DFT results

compound  system  theory  remark  reacting Ru–C bond distance at the saddle point [angstrom]  reacting C–Cu bond distance at the saddle point [angstrom]
pristine Cu(111)  reaction Ru(tmm)(CO)3 → Ru(tmm)(CO)2* + CO* (Ru(tmm)(CO)3 = tricarbonyl(trimethylenemethane)ruthenium) at a full inhibitor layer of 1-hexene (bound by BuCHCH2 → C6H11* + ½ H2; 2.7 per nm²), less one molecule per cell,, 1.48 nm² supercell  r²SCAN+rVV10  an unconfirmed saddle; the inhibitors move aside, over an unknown barrier  2.30  1.89